Cs3K2NpO6 (space group C2/m, monoclinic) | r2SCAN meta-GGA | average volume per atom 21.0 Å^3/atom
Au2SbY (space group R3m, rhombohedral) | r2SCAN meta-GGA | average volume per atom 24.2 Å^3/atom
Cl2IMnNa (space group P2_1/m, monoclinic) | r2SCAN+U+rVV10 | average volume per atom 32.1 Å^3/atom
Ag3S8Ti3 (space group R-3m, rhombohedral) | r2SCAN meta-GGA | average volume per atom 20.1 Å^3/atom
AuIn2Pd (space group P-3m1, trigonal) | r2SCAN meta-GGA | average volume per atom 21.3 Å^3/atom
BiCd2O6Pa (space group R3, rhombohedral) | r2SCAN meta-GGA | average volume per atom 15.0 Å^3/atom
AuBi2 (space group Pa-3) | r2SCAN+rVV10 | average volume per atom 27.8 Å^3/atom
ZnGa4Al2 (space group P21/m) | r2SCAN meta-GGA | average volume per atom 17.6 Å^3/atom
F7Li2Rb2Sr (space group C2/m, monoclinic) | r2SCAN meta-GGA | average volume per atom 14.1 Å^3/atom
Cl6Cu2Sn (space group R3, rhombohedral) | r2SCAN+rVV10 | average volume per atom 22.7 Å^3/atom
SrLaON (space group P4/mmm) | r2SCAN meta-GGA | average volume per atom 18.0 Å^3/atom
CoO7P2 (space group P-1, triclinic) | r2SCAN+U | average volume per atom 11.3 Å^3/atom